We ran DFT-r2SCAN on VAg₈ (space group I4/mmm) (magnetic moments reversed on every other (101) plane) (remark: doubtful: it includes the strain energy of another functional's geometry) and found that its relative energy vs. FM start is -21.84 meV per V atom.

We ran DFT (LDA) on PbVS3 (space group Cmc21) (spins alternating (001) planes) (remark: doubtful: it includes the strain energy of another functional's geometry) and found that its relative energy vs. FM start is 8.67 meV per V atom.

When HfVSe₃Te (space group Pm) (magnetic moments reversed on every other (001) plane) is calculated with r2SCAN+D3(BJ) (remark: doubtful: it includes the strain energy of another functional's geometry), the relative energy vs. FM start is 74.04 meV per V atom.

When CdI2-type vanadium ditelluride (magnetic moments reversed on every other (0001) plane) is calculated with MS-PBEl (remark: doubtful: it includes the strain energy of another functional's geometry), the relative energy vs. FM start is 1.10 meV per V atom.

When HfV₂SnS₈ (space group P2/m) (spin-unpolarized) is calculated with rev-vdW-DF2 (remark: doubtful: it includes the strain energy of another functional's geometry), the relative energy vs. FM start is 49.48 meV per V atom.

When V₃S₂Te₄ (space group P3m1) (spin-unpolarized) is calculated with DFT (LDA) (remark: doubtful: it includes the strain energy of another functional's geometry), the relative energy vs. FM start is -3.41 meV per V atom.

When D022 VPt3 (space group I4/mmm) (no spin) is calculated with TM (remark: doubtful: it includes the strain energy of another functional's geometry), the relative energy vs. FM start is 16.15 meV per V atom.

When ZrVSi2O7 (space group C2) (no spin) is calculated with DFT-r2SCAN, the relative energy vs. FM start is 1992 meV per V atom.